First-principles data

According to r2SCAN, Ag21 B1 Cd3 O32 Si7 in R3 has a formation energy of -1.3 eV/atom.

At the r2SCAN level, BaNb2O6 in C2/m shows a formation energy of -3.1 eV/atom.

At the r2SCAN+rVV10 level, Ba12Mg2ZrAs8Te4 in P2 shows a formation energy of -1.5 eV/atom.

According to HSEsol, Mg3 Te12 Tl1 Zn8 in P1 has a formation energy of -0.6 eV/atom.

At the r2SCAN level, O7 Sr1 Te2 in P31 shows a formation energy of -1.5 eV/atom.

According to r2SCAN, C17 Sn1 Zr18 in P-31m has a formation energy of -0.9 eV/atom.

At the r2SCAN level, Mn3Ir5 in Cmmm shows a formation energy of -0.3 eV/atom.

At the r2SCAN level, Al2 Ge9 in Pmma shows a formation energy of 0.1 eV/atom.

At the r2SCAN+rVV10 level, LiMgBeAlTe4 in I-4 shows a formation energy of -0.8 eV/atom.

At the r2SCAN level, Al4 La2 O9 in Pbam shows a formation energy of -3.4 eV/atom.

According to r2SCAN, Sc2WAl3 in P4/mmm has a formation energy of -0.2 eV/atom.

According to r2SCAN, Na1 O2 Sb1 in C2/c has a formation energy of -1.6 eV/atom.

At the r2SCAN level, As2 Ni4 U1 in P42/mnm shows a formation energy of -0.5 eV/atom.

According to r2SCAN+rVV10, distorted perovskite CaHfS3 has a formation energy of -2.1 eV/atom.

At the r2SCAN level, Li4Mo4N7 in R3m shows a formation energy of -0.6 eV/atom.

At the r2SCAN level, Mg1 N3 Na1 W1 in C2/m shows a formation energy of -0.7 eV/atom.